r²SCAN gives an In atom (bonded to 6 O; 3.77 Å from the defect) (the higher in shift of 2 such) at an O vacancy holding two H (charge 0; as two H on metals; the missing O was bonded to 2 In and 1 Zn; nearest metals Zn at 2.0 Å, In at 2.2 Å, In at 2.5 Å, Zn at 2.7 Å and In at 3.5 Å) in a-In-Zn-O (cation ratio In:Zn = 5:1) (remark: not checked against measurements; a learned potential made the glass; includes a lasting rearrangement of the glass; with the core hole its sign may differ) an initial-state In 1s binding energy relative to the average for indium in the defect-free film of -0.14 eV and a defect-induced initial-state shift in the In 1s binding energy of the same atom of -0.20 eV.

r²SCAN+rVV10 predicts that an O atom (bonded to C, and to 2 Hf of the surface; accepting an H bond from O) of intact adsorbed CO2 on monoclinic HfO₂(001) hydroxylated to 7.6 bridged OH groups/nm² (surface coverage 0.95 nm⁻²) (remark: a bond of the surface opens) has an O-C bond distance of 1.42 Å, a distance from O to the nearest surface Hf atom of 2.16 Å, a maximum O–Hf bond distance to the substrate of 2.18 Å, a length of the hydrogen bond accepted from oxygen, measured between H and the acceptor of 1.91 Å and a z coordinate relative to the highest non-hydrogen atom of the slab without adsorbate of -0.1 Å.

r²SCAN gives an O atom (bonded to 2 In and 2 Zn; 3.61 Å from the defect) at interstitial H (charge -1; as a hydroxyl; nearest metals Zn at 2.6 Å, Zn at 2.6 Å, In at 2.6 Å, In at 2.8 Å and In at 2.8 Å) in amorphous multicomponent oxide with In, Ga and Zn cations in a mole ratio of 2:1:3 (remark: such values missed their lab check; a learned potential made the glass; it may ionize in a larger cell; metals trap two of the electrons, and in HSE06 such forms are almost never as stable as charge +1; includes a lasting rearrangement of the glass) an electric quadrupole coupling constant C_Q of the O-17 nucleus of -3.00 MHz and a η_Q of 0.54.

r²SCAN gives a Ga atom (bonded to 4 O; 3.36 Å from the defect) at interstitial H (charge +1; as a hydroxyl; nearest metals Zn at 2.4 Å, Zn at 2.5 Å, Ga at 2.6 Å, Zn at 2.7 Å and Ga at 3.4 Å) in a-Ga-Zn-O (cation ratio Ga:Zn = 1:2) (remark: not checked against measurements; a learned potential made the glass; includes a lasting rearrangement of the glass; without the cell's charged background, about 0.2 eV higher per unit of positive charge; with the core hole its sign may differ) an initial-state Ga 1s binding energy relative to the average for gallium in the defect-free film of -0.06 eV and a defect-induced initial-state shift in the Ga 1s binding energy of the same atom of 0.13 eV.

DD-r²SCAN predicts that a substitutional Ti impurity at the Si site complexed with a substitutional C impurity at the Si site in beta-Si₃N₄ (M_tot = 0 μ_B at q = -2, M_tot = 1 μ_B at q = -3, metastable state at q = -2) (remark: it has rearranged away from the named sites; such values missed their lab check) has a vertical optical emission energy, conduction band to defect, charge -2 before capture of 1.33 eV, a vertical photoionisation energy for electron release from charge state -3 of 2.83 eV, a photon energy of vertical emission on hole capture at charge -3, if radiative of 4.12 eV and a vertical photoionization energy for hole emission from charge state -2 of 5.62 eV.

rev-vdW-DF2 predicts that the band of the O-H stretch of hydrogen-bonded OH bonded to Si (one mode per cell) at the reacting site before the step O-MoCl4* + BEt3 → O-MoEtCl3* + BEt2Cl (earlier: MoCl5 binds at O-H and loses Cl as HCl) on hydroxylated α-cristobalite SiO₂(101) (single silanols, 4.9 OH/nm²) (A_cell = 1.6 nm²) has an average length of the bonds undergoing the stretching vibration of 0.981 Å.

HISS gives interstitial O in amorphous In-Ga-Zn oxide (In:Ga:Zn = 2:1:2) (at a site where it rests at charge 0 as a peroxide ion, with O bonded to Zn at 1.94 Å, Zn at 1.95 Å, and O bonded to Ga at 1.90 Å, Zn at 2.10 Å, Fermi level at the conduction band minimum, against ½O2) (remark: a learned potential made the glass; not checked against measurements, and a related check on crystals missed; one site in one model; includes a lasting rearrangement of the glass) a charged-state formation energy (q = -2) of -1.63 eV.

HISS predicts that N in an interstitial position in ordered Hf₀.₅Zr₀.₅O₂ (Pc) (total spin moment of 0 μB in the -1 charge state and 1 μB in the -2 charge state) (remark: one charge is never the lowest (negative U); the host also self-traps holes; from an extrapolated curve; such barriers missed their lab check, and real ones can be far lower) has a Marcus barrier height for hole trapping at the defect with charge -2 of 0.18 eV.

ωB97M-V//ωB97X-D3(BJ) gives the gas-phase dissociative ionization e⁻ + VEt3(OH) → VEt2(OH)⁺ (rearranged) + C2H5 + 2 e⁻ (remark: not checked against measurements) a 0 K thermochemical threshold energy of 8.50 eV.

r²SCAN on r²SCAN+rVV10 geometries gives a surface F atom (bonded to Al; 0.1 Å below the adsorbate-free surface's top heavy atom; one of 7 alike) beside intact adsorbed SiH2Cl2 on AlN(0001) with 0.75 F per top-layer Al atom (surface coverage 1.00 nm⁻²) (remark: the slab has an unscreened polarization field; at best metastable, as a reacted form is lower; a bond of the surface opens) a ground-state Bader charge of F of -0.84 e, a net Bader charge of the core-ionized fluorine atom, core-hole charge included of 0.00 e and a range (max − min) of F 1s shifts over like atoms in the initial-state approximation of 0.82 eV.

rev-vdW-DF2 gives the AlH(CH₃) adsorbate on the Al/Ru-terminated RuAl(110) facet a closest Al(ads)–Ru(surf) contact of 2.44 Å, a shortest bond from adsorbate Al to surface Al of 2.88 Å, a closest H(ads)–Ru(surf) contact of 1.67 Å, an Al–C bond distance in the adsorbate of 1.96 Å, a C–H bond distance in the adsorbate of 1.10 Å and an Al–H bond distance in the adsorbate of 1.98 Å.

r²SCAN+rVV10//rev-vdW-DF2 gives the reaction Rh(MeCp)(chd)* → Rh(MeCp)* + chd* on Rh(211) precovered with 7.9 O per nm² (1.78 nm² cell, chd: 1,3-cyclohexadiene) (remark: the same calculation in rev-vdW-DF2 missed its lab check on clean surfaces' barriers; the barrier may be too high, as the path starts above the reactants' lowest state; the surface itself rearranges; the layer rearranges into a higher form than its reference, and a lower one may exist; the slab's lower magnetic state isn't used) an E_TS relative to the gas-phase reactant of -0.95 eV.

r²SCAN predicts that O in an interstitial position complexed with substitutional Se in diamond cubic Si (most stable configuration of each charge state) has a lowest principal elastic dipole moment at charge 0 (positive sign: defect expands the lattice) of 5.2 eV, a P_2 (q = 0), elastic dipole tensor eigenvalue with P_1 ≤ P_2 ≤ P_3 (positive for expansion) of 6.4 eV and a maximum eigenvalue of the elastic dipole tensor P_ij for q = 0 (positive = expansive) of 15.5 eV.

RPBE//rev-vdW-DF2 gives atomic hydrogen adsorbed on iridium (100) (remark: the same calculation in rev-vdW-DF2 missed its lab check) an E_f [reference species: H₂(g)] of -0.51 eV.

r²SCAN on HSE06 geometries gives a substitutional Mn impurity at the Ga site complexed with a substitutional Ca impurity at the Ga site in wurtzite GaN (P6₃mc) (charge -1, spin 2, about Cs symmetry, nucleus: Ga with 4 N at 1.94 to 1.95 Å, 3.12 Å from the atom with the most spin, mean of 2 alike) an atomic spin population (Voronoi partitioning) of 0.004 electrons.

optB88-vdW//rev-vdW-DF2 gives Pt(CH3C(O)CHC(CH2)O)(acac) adsorbed on Pt(111) (acac: acetylacetonate) (remark: the same calculation in rev-vdW-DF2 missed its lab check) a formation energy relative to Pt(s), CH₄(g), H₂O(g) and H₂(g) of 9.49 eV.

LAK on r²SCAN geometries gives a Ga atom (bonded to 5 O at 1.87 to 1.98 Å) (the lower in coupling of 2 such) in a-In-Ga-O (cation ratio In:Ga = 1:2) (pristine structure from quench run 7) (remark: such values missed their lab check; a learned potential made the glass) a gallium-71 quadrupolar coupling C_Q of 10.3 MHz.

optB86b-vdW on r²SCAN geometries predicts that solute Cd atoms in MoC (P-6m2) (Δμ_i ≤ 0 and vacancy E_f ≥ 0 as the only bounds on the rich limits, no limits from other compounds) (remark: the same calculation in r2SCAN missed its lab check) has a Q (V_Mo mechanism, equilibrium, Mo-rich, from the most stable site) of 8.86 eV and a C-rich equilibrium activation enthalpy of diffusion via V_Mo, with its most stable site as the zero of energy of 8.41 eV.

B3LYP-D4/C-PCM predicts that the first intermediate in the aqueous cleavage of the Ti-O bond of Ti(OH)F2-OTi(OH)3 (a cluster model of TiO2) by H3PO4 (3 further explicit waters, etchant at 1 mol/L, a path on which the metal first binds the new group; at this point: with the bond whole and a new group other than water on the metal) has an interatomic distance r(Ti-O) for the bond to the departing group of 1.772 Å.

DFT-LDA gives monoclinic P21/c HfO₂ co-doped with Sc (6.25%) and V (6.25%) on the cation sublattice (fully relaxed Hf₂₈Sc₂V₂O₆₄ supercell, one special quasi-random structure) (remark: not checked against measurements) a smallest pseudocubic lattice constant of 5.018 Å, an intermediate pseudocubic lattice parameter of 5.117 Å and a long-axis lattice parameter of the pseudocubic cell of 5.198 Å.

rev-vdW-DF2 on r²SCAN+rVV10 geometries predicts that the reaction P-O + H2S → P-SH + H-O of one molecule with one P-O bond in phosphosilicate glass (P/Si molar ratio 0.125, simulated as Si₃₂P₄O₇₄) (lowest identified by screening such bonds) (remark: the same calculation in r2SCAN+rVV10 missed its lab check on reaction energies; the glass is a bond-switching model) has a reaction energy relative to the gas-phase molecule and the pristine glass (negative = exothermic) of -0.18 eV.

TASK gives an O vacancy with added Cl near the interface of monoclinic HfO₂(001) on amorphous SiO₂ (d = 0.7 Å from interface 1 into m-HfO₂) (remark: one site in one model; shallow levels aren't counted; the defect moves or rebonds away from this site) a preferred charge state with E_F at the top of the valence band of monoclinic HfO₂ of 1 e and a lowest-formation-energy charge state for E_F at the conduction band edge of m-HfO₂ of -1 e.

r²SCAN+rVV10 predicts that the band of the C-H stretch of CH bonded to two C and two Ru (one mode per cell) at the reacting site after the step RuCp2 → C10H9Ru* + H* (RuCp2 dissociates at a C-H bond of a ring) on Ru(0001), with a quarter layer of O in hcp hollows (2×2) (1.0 nm² cell) (remark: not checked against measurements; the product may have lower forms) has an IR intensity per cell with the field normal to the surface of 0.0 km/mol.

r²SCAN+rVV10 predicts that barium-doped HfO₂, monoclinic P21/c polymorph, 6.25% cation-site substitution, 3.12% of O sites vacant as compensation (in-plane cell vectors of the polar phase's (001) plane scaled by -2% biaxial strain, own orientation of lowest energy, one special quasi-random Hf₃₀Ba₂O₆₂ cell) (remark: not checked against measurements; the monoclinic phase is strongly distorted) has a total energy difference with respect to the Pca2_1 ferroelectric film of 20.6 meV per formula unit.